With DFT (r2SCAN), we obtain for ordered In$_{0.125}$Ga$_{0.875}$As (#216) a magnetic moment per atom of 0.00 μ_B/atom. Calculations on Sc$_2$Pt$_3$Al$_5$ (#36) with DFT (r2SCAN) yield a magnetic moment per atom of 0.00 μ_B/atom. Calculations on In$_5$Se$_8$ (#216) with r2SCAN+rVV10 (remark: the magnetic order is undecided) yield a magnetic moment per atom of 0.04 μ_B/atom. Calculations on MnGeF$_6$ (#225) with r2SCAN+U yield a magnetic moment per atom of 0.00 μ_B/atom. With PBE0, we obtain for SmTmO$_3$ (#62) (remark: 4f moments left out) a magnetic moment per atom of 0.00 μ_B/atom. With r2SCAN+rVV10, we obtain for Er$_2$CTe (#166) (remark: 4f moments left out) a magnetic moment per atom of 0.00 μ_B/atom. Calculations on Na$_3$Ag$_3$W$_2$O$_6$F$_6$ (#148) with DFT (r2SCAN) yield a magnetic moment per atom of 0.00 μ_B/atom. Calculations on CdZnAlSbTe$_2$ (#8) with DFT (r2SCAN) yield a magnetic moment per atom of 0.00 μ_B/atom. With DFT (r2SCAN), we obtain for RbAlP (P63/mmc) a magnetic moment per atom of 0.00 μ_B/atom. Calculations on Ag$_7$Hf$_6$F$_{31}$ (#148) with r2SCAN0 yield a magnetic moment per atom of 0.00 μ_B/atom. Calculations on Y$_3$Ge$_2$ (#127) with optB86b-vdW yield a magnetic moment per atom of 0.00 μ_B/atom. Calculations on Ca$_3$PbSe$_4$ (#47) with DFT (r2SCAN) yield a magnetic moment per atom of 0.00 μ_B/atom. Calculations on InNb$_3$O$_9$ (#9) with DFT (r2SCAN) yield a magnetic moment per atom of 0.00 μ_B/atom. Calculations on α-zirconium oxide phosphate with DFT (r2SCAN) yield a magnetic moment per atom of 0.00 μ_B/atom. With hybrid DFT (HSE06), we obtain for lead(II) arsenate (#14) a magnetic moment per atom of 0.00 μ_B/atom. With r2SCAN+D4, we obtain for hafnium pentatelluride (#63) a magnetic moment per atom of 0.00 μ_B/atom.